Computed values

TiRh3 (Pm-3m), Bi substituting for Ti, 1 in 8 / HSEsol / electronic DOS in a window of about ±0.4 eV centered on the Fermi energy 0.540 states/eV per atom
CaYAuAg (F-43m), neutral Ca vacancy, 32-atom cell / SCAN+rVV10 / electronic DOS in a window of about ±0.4 eV centered on the Fermi energy 0.648 states/eV per atom